First-principles data

With HSE06+D3(BJ), we obtain for an O vacancy near the interface of an amorphous HfO₂ layer on a WS₂ monolayer (3-coordinated site (all Hf) in amorphous HfO₂, 3.2 Å away from interface 1) (remark: one site in one model; one charge is only metastable; this method missed its lab check) a trap energy above the valence band of 1L WS₂, +1/0 transition of 2.64 eV, a transition level below conduction band of monolayer WS2 (+1/0) of -0.58 eV, an ε(+1/0) − E_VBM, a-HfO₂ of 3.92 eV and a thermodynamic transition level (+1/0), energy below the conduction band minimum of amorphous HfO₂ of 1.63 eV.